Computed values

Crystal & Symmetry & Case & Theory & Remark & Result \\
\hline
amorphous Ta72Al18C10 & - & melt-quenched, atoms at rest & LDA + Kubo-Greenwood on PBEsol geometries & the same calculation in r2SCAN missed its lab check on glasses; a learned potential made the glass & residual dc resistivity 152 micro-ohm cm \\
zincblende gallium monoarsenide & F$\bar{4}$3m, no. 216 & substitutional Pt impurity at the Ga site, q = +1 & r²SCAN + T-matrix & not checked against measurements; the defect's scattering is probably a little low; a charged defect's resonance can depend on the cell's size; rough, as its electronic state depends on the k-points; rough, as its distortion may be an artifact of one k-point; sensitive to a small gap between the defect's levels & ν$_{res}$, lowest resonant scattering frequency of phonons, sharp or broad, from phase shifts 0.93 THz \\
iPrOH adsorbed on Si(111), with one CH3 on each top Si atom & - & coverage 0.87 per nm², intact & HSE06-D3//r²SCAN+rVV10 & not checked against measurements & E$_{slab}$+ads − E$_{slab}$ − E$_{ads}$,free -0.26 eV \\
molybdenum & Im$\bar{3}$m, no. 229 & interstitial-substitutional N-P pair (P on the Mo site), 108-atom host supercell & PBEsol on rescaled r²SCAN geometries & not checked against measurements; the interaction reaches far, so further shells and periodic images may matter; only an order of magnitude, with no vibrational entropy & log₁₀ K$_{pair}$ at 100 °C (dilute-limit equilibrium ratio of pair concentration to the product of isolated-solute concentrations, all per host atom) 9.4; log₁₀ K$_{pair}$ at 400 °C (dilute-limit equilibrium ratio of pair concentration to the product of isolated-solute concentrations, all per host atom) 5.3 \\
gallium mononitride & P6$_3$mc, no. 186 & Y replacing Ga at an edge-type threading dislocation with an a-type Burgers vector, Burgers vector 1/3⟨11-20⟩, line along [0001], glide plane (1-100), core structure: 8 ring, one defect per 10.4 Å of line & r2SCAN meta-GGA & - & d$_{NN}$(Y) at the dislocation core, q = 0 2.23 Å; Löwdin atomic charge of Y at the dislocation core (defect charge state 0) 1.22 e; distance of the lowest-energy site from the dislocation core centre, charge state 0 2.2 Å; percentage excess in Voronoi volume, in the pristine core, at its preferred site in charge state 0 10.7 % \\
gaseous Cu(C14H20O2)2 (C14H20O2 has SMILES CC(C)(C)C1=CC=C(C(C)(C)C)C(=O)C1=O) & - & from the crystal with space group P21/c, 2 formula units per primitive cell & r²SCAN on an unrelaxed geometry taken from a crystal & - & energy of S = 3/2 above S = 1/2 3.0 kJ mol⁻¹ \\
a-InZnO (In:Zn = 1:2) & - & Zn atom (bonded to 3 O and 1 H; to 4 O without the defect; 1.71 Å from the defect) at interstitial H (charge -1; as H on metal; nearest metals Zn at 1.6 Å, Zn at 1.7 Å, In at 2.8 Å, Zn at 2.8 Å and Zn at 3.3 Å) & r2SCAN meta-GGA & not checked against measurements; a learned potential made the glass; usually not the lowest form at this charge; without the cell's charged background, about 0.2 eV higher per unit of positive charge; with the core hole its sign may differ & initial-state Zn 1s binding energy relative to the average for zinc in the defect-free film 0.20 eV; initial-state ΔBE(Zn 1s) vs. the same atom without the defect 0.19 eV \\
HfN(100) surface step HfHNCl(a) → HfHCl(a) + N(a) (Hf/N-terminated face) & - & - & RPBE//rev-vdW-DF2 & - & transition-state energy relative to the adsorbed reactant 3.13 eV \\
Zn_Si close to the interface of the a-SiO$_2$/a-InGaZnO$_4$ heterostructure, model no. 2 & - & 5.7 Å from interface 2 in a-SiO$_2$, coordinated by 4 O & HISS & one site in one model; shallow levels aren't counted & stable charge state at the VBM of amorphous InGaZnO$_4$ 0.00 e; stable defect charge for the Fermi level at the bottom of the conduction band of amorphous InGaZnO$_4$ -2 e \\
Ge (Fd-3m) with Mg on 1.56% of the Ge sites (6.8×10²⁰ cm⁻³) & - & periodic array of neutral dopants, at the undoped r2SCAN lattice, no spin-orbit coupling, conduction band edge taken at L & LAK on r²SCAN geometries & not checked against measurements & depth of the Fermi level below the VBM (pristine host, same hole density, compensating jellium) 0.483 eV \\
cobalt disilicide & Fm$\bar{3}$m, no. 225 & freestanding (110) thin film (t = 1.13 nm), slab of 6 atomic layers, ordered H adlayer (5 atoms/nm²) on the top surface & RPBE on rescaled r²SCAN geometries & - & N(E$_F$) per atom of the conductor 0.436 states/(eV atom) \\
bare rutile TiO2(110) & - & ordered monolayer of the phosphonic acid C12H24F3O3P (R-PO(OH)2 → RPO3H* + H*, R = 12,12,12-trifluorododecyl, H* on a surface anion), 2.61 molecules per nm², 1 per cell & rev-vdW-DF2 & this kind of calculation missed its lab check; sensitive to the slab's thickness & z$_{max}$(molecules) − z$_{max}$(uncoated surface), excluding H atoms 10.4 Å \\